Calculations on HCl on the (110) surface of molybdenum precovered with 8.9 chlorine atoms per nm² (in-plane cell area 1.12 nm²) with r²SCAN+rVV10//rev-vdW-DF2 (remark: the same calculation in rev-vdW-DF2 missed its lab check on clean surfaces; an adsorbed state may be short-lived; it binds differently on the clean surface) yield a change in adsorption energy from the clean surface (positive if weaker) of 0.22 eV.
With optB88-vdW//rev-vdW-DF2, we obtain for atomic H adsorbed on Ir(111) precovered with 1.9 (EtCp) per nm² (1.61 nm² cell) (remark: the same calculation in rev-vdW-DF2 missed its lab check on clean surfaces; the clean surface's cell may differ in width) a change in adsorption energy from the clean surface (positive if weaker) of 0.13 eV.
Calculations on PF<sub>3</sub> on the (0001) surface of ruthenium precovered with 7.5 oxygen atoms per nm² (in-plane cell area 1.59 nm²) with RPBE//rev-vdW-DF2 (remark: the same calculation in rev-vdW-DF2 missed its lab check on clean surfaces; the clean surface's cell may differ in width) yield a change in adsorption energy from the clean surface (positive if weaker) of 0.36 eV.
With optB88-vdW//rev-vdW-DF2, we obtain for Rh(CH<sub>2</sub>CHCH<sub>2</sub>)<sub>3</sub> on the (111) surface of rhodium precovered with 5.1 hydrogen atoms per nm² (in-plane cell area 1.57 nm²) (remark: the same calculation in rev-vdW-DF2 missed its lab check on clean surfaces; it may split as it lands) a change in adsorption energy from the clean surface (positive if weaker) of 0.01 eV.